Simulation summary

When S on O's site in bixbyite In2O3 (Ia-3) (charge +3, spin 1/2, about C1 symmetry, nucleus: In with 5 O at 2.07 to 2.25 Å and 1 S at 2.63 Å, 2.63 Å from the atom with the most spin) is calculated with DD-PBE0 on HSE06 geometries (remark: this charge is never the stable one; the isotropic part lacks core polarization), the isotropic ¹¹⁵In hyperfine coupling a is -91.4 MHz and the axial ¹¹⁵In hyperfine coupling b (A∥ = a + 2b) is 2.90 MHz.